transition-state theory on ωB97M-V//r2SCAN+rVV10 run on a-SiO2 with a surface OH coverage of 4.1 per nm², RuO4 adsorbed on a full inhibitor layer of HCOOH (bound by HCOOH + OH* → CHO2* + H2O; 4.1 per nm²), 1.45 nm² periodic slab model (remark: not checked against measurements; one patch of a glass that a learned potential made; the slab has a lower form; with estimated vibrations) finished: Arrhenius activation energy of molecular desorption at 250 °C = 0.57 eV, log10(k_des/s⁻¹) for molecular desorption at 150 °C = 8.6, log10(k_des/s⁻¹) for molecular desorption at 250 °C = 9.9, log10(k_des/s⁻¹) for molecular desorption at 350 °C = 10.8